Computed values

CdMg2O3 (P-3m1) | DFT-PBEsol | shear modulus μ 83 GPa | Young's modulus 210 GPa
Sc4NS3 (Cmmm) | DFT-r2SCAN | shear modulus μ 82 GPa | Young's modulus 201 GPa